DFT results

1. HfCdSi<sub>2</sub>O<sub>7</sub> in C2: LAK enthalpy of formation -3.1 eV/atom
2. Ga8TeSe4S3 in P3m1, at 4 GPa: HSE06+D3 calculated smallest direct gap 1.215 eV